Calculated properties

When SiH4 adsorbed on Ir(111) precovered with 1.9 acac per nm² (1.61 nm² cell, acac: acetylacetonate) is calculated with r²SCAN+rVV10//rev-vdW-DF2 (remark: the same calculation in rev-vdW-DF2 missed its lab check on clean surfaces; an adsorbed state may be short-lived; it may split as it lands), the adsorption energy (negative if bound) is -0.22 eV.

We ran rev-vdW-DF2 on the SiH4 adsorbate on the Si termination of CoSi2(111) with an existing CH2CHCH2 adlayer (6.3 CH2CHCH2 nm⁻²) (A = 1.12 nm²) (remark: this method missed its lab check on clean surfaces; the surface itself rearranges; the search may have missed a lower arrangement of the layer) and found that its adsorption energy (negative if bound) is -0.27 eV and its change in adsorption energy from the clean surface (positive if weaker) is -0.06 eV.